HSE06 run on (110)-oriented RhRuTi2 surface (Fm-3m, no. 225), 10.8 Å thick layer (remark: doubtful: it includes the strain energy of another functional's geometry) finished: surface energy per unit area = 2.00 J m-2
LDA run on Y3AsS2 (Immm), neutral B interstitial, 30-atom cell, from the pure elements (remark: doubtful: it includes the strain energy of another functional's geometry) finished: energy of formation = 2.58 eV
PBEsol run on (010)-oriented Cu5IrZr6 surface (Cmmm, no. 65), 20.4 Å thick layer finished: electron work function = 3.77 eV
r²SCAN run on ZnAg2SiO4 (Pc, no. 7), Se dopant on a Zn site, 1/4 substitution finished: lattice parameter a = 5.602 angstrom, cell length b = 5.545 angstrom, c-axis length = 8.982 angstrom, average nearest-neighbor distance at the 4-coordinate dopant site = 2.154 angstrom, per-atom volume change ΔV/V_0 = 1.918 %